First-principles data

r2SCAN+rVV10 run on N_O at the 180° domain wall on (100) in polar orthorhombic Hf0.5Zr0.5O2 (space group Pca2_1), with the tetragonal pattern reversed and the polar layers in register, cations ordered in planes that alternate along c, charge -1, defect at (0.25, 0.25, 0.25) of the non-polar parent's cell, 4-fold O site, one defect per 51 Å² of wall (remark: not checked against measurements; uncorrected for its images' field, which can attract the wall) finished: absolute value of the defect energy difference between the two domains = 0.004 eV
PBEsol on r2SCAN+rVV10 geometries run on Al substituting for Zr paired with an O vacancy at the 180° domain wall on (100) in polar orthorhombic (Pca2₁) ZrO2, with the tetragonal pattern reversed and the polar layers in register, charge +1, defect at (0, 0, 0) and (0.25, -0.25, -0.25) of the non-polar parent's cell, 3-fold O site, one defect per 51 Å² of wall (remark: not checked against measurements; the defect partly reverses its neighbours; the defect changes its form as the wall passes; uncorrected for its images' field, which can attract the wall) finished: absolute value of the defect energy difference between the two domains = 0.361 eV
r2SCAN on r2SCAN+rVV10 geometries run on La in place of Zr paired with a vacancy of O at the 180° domain wall on (010) in polar orthorhombic (Pca21) ZrO2, with the tetragonal pattern reversed and the polar layers in register, which is locally Pbca, charge +1, defect at (0, 0, 0) and (-0.25, -0.25, -0.25) of the non-polar parent's cell, 3-fold O site, one defect per 54 Å² of wall (remark: not checked against measurements; the defect changes its form as the wall passes; uncorrected for its images' field, which can attract the wall) finished: absolute value of the defect energy difference between the two domains = 1.242 eV
r2SCAN+rVV10 run on Si_Hf at the 180° domain wall on (110) in polar orthorhombic HfO2 (space group Pca2_1), with the tetragonal pattern reversed and the polar layers in register, charge 0, defect at (0, 0, 0) of the non-polar parent's cell, one defect per 73 Å² of wall (remark: not checked against measurements) finished: absolute value of the defect energy difference between the two domains = 0.000 eV
PBEsol on r2SCAN+rVV10 geometries run on Al substituting for Hf paired with an O vacancy at the 180° domain wall on (100) in polar orthorhombic (Pca2₁) Hf0.5Zr0.5O2, with the tetragonal pattern kept and the polar layers in register, cations ordered in planes that alternate along c, charge +1, defect at (0, 0, 0) and (0.25, -0.25, -0.25) of the non-polar parent's cell, 3-fold O site, one defect per 51 Å² of wall (remark: not checked against measurements; uncorrected for its images' field, which can attract the wall) finished: absolute value of the defect energy difference between the two domains = 0.377 eV
PBEsol on r2SCAN+rVV10 geometries run on Si_Zr at the 180° domain wall on (100) in polar orthorhombic ZrO2 (space group Pca2_1), with the tetragonal pattern kept and the polar layers in register, charge 0, defect at (0, 0, 0) of the non-polar parent's cell, one defect per 51 Å² of wall (remark: not checked against measurements; the defect partly reverses its neighbours; the two domains differ here, though by symmetry they shouldn't) finished: absolute value of the defect energy difference between the two domains = 0.403 eV
r2SCAN on r2SCAN+rVV10 geometries run on La substituting for Hf paired with an O vacancy at the 180° domain wall on (100) in polar orthorhombic (Pca2₁) Hf0.5Zr0.5O2, with the tetragonal pattern reversed and the polar layers in register, cations ordered in planes that alternate along c, charge +1, defect at (0, 0, 0) and (0.25, -0.25, -0.25) of the non-polar parent's cell, 3-fold O site, one defect per 51 Å² of wall (remark: not checked against measurements; the defect partly reverses its neighbours; the defect changes its form as the wall passes; uncorrected for its images' field, which can attract the wall) finished: absolute value of the defect energy difference between the two domains = 0.201 eV
LDA on r2SCAN+rVV10 geometries run on O-site vacancy at the (010)-plane 180° domain wall in Pca2₁ orthorhombic HfO2, with the tetragonal pattern kept and the polar layers in register, charge +2, defect at (0.25, 0.75, 0.25) of the non-polar parent's cell, 3-fold O site, one defect per 106 Å² of wall (remark: not checked against measurements; uncorrected for its images' field, which can attract the wall) finished: absolute value of the defect energy difference between the two domains = 0.012 eV
HSE06 on r2SCAN+rVV10 geometries run on proton bound to O at the head-to-tail 90° domain wall on (011) in polar orthorhombic (Pca21) HfO2, a twin that exchanges b and c, by the operation (a,c,b), charge +1, defect at (0.25, 0.75, 0.75) of the non-polar parent's cell, 3-fold O site, one defect per 74 Å² of wall (remark: not checked against measurements; the periodic cell distorts the wall's potential step; uncorrected for its images' field, which can attract the wall) finished: absolute value of the defect energy difference between the two domains = 0.004 eV
r2SCAN+rVV10 run on a vacancy of O at the 180° domain wall on (100) in polar orthorhombic (Pca21) Hf0.5Zr0.5O2, with the tetragonal pattern reversed and the polar layers in register, cations ordered in planes that alternate along c, charge +2, defect at (0.25, 0.25, 0.25) of the non-polar parent's cell, 4-fold O site, one defect per 51 Å² of wall (remark: not checked against measurements; uncorrected for its images' field, which can attract the wall) finished: absolute value of the defect energy difference between the two domains = 0.061 eV
r2SCAN+rVV10 run on La substituting for Hf paired with an O vacancy at the 180° domain wall on (100) in polar orthorhombic (Pca2₁) HfO2, with the tetragonal pattern reversed and the polar layers in register, charge +1, defect at (0, 0, 0) and (0.25, -0.25, -0.25) of the non-polar parent's cell, 3-fold O site, one defect per 51 Å² of wall (remark: not checked against measurements; uncorrected for its images' field, which can attract the wall) finished: absolute value of the defect energy difference between the two domains = 0.251 eV
LDA on r2SCAN+rVV10 geometries run on Ti in place of Hf at the 180° domain wall on (100) in polar orthorhombic (Pca21) Hf0.5Zr0.5O2, with the tetragonal pattern reversed and the polar layers in register, cations ordered in planes that alternate along c, charge 0, defect at (0, 0, 0) of the non-polar parent's cell, one defect per 51 Å² of wall (remark: not checked against measurements) finished: absolute value of the defect energy difference between the two domains = 0.002 eV
r2SCAN on r2SCAN+rVV10 geometries run on Y substituting for Hf paired with an O vacancy at the 180° domain wall on (010) in polar orthorhombic (Pca2₁) Hf0.5Zr0.5O2, with the tetragonal pattern reversed and the polar layers in register, which is locally Pbca, cations ordered in planes that alternate along c, charge +1, defect at (0, 0, 0) and (0.25, -0.25, -0.25) of the non-polar parent's cell, 3-fold O site, one defect per 53 Å² of wall (remark: not checked against measurements; the defect partly reverses its neighbours; the defect changes its form as the wall passes; the defect's form is only metastable; uncorrected for its images' field, which can attract the wall) finished: absolute value of the defect energy difference between the two domains = 0.111 eV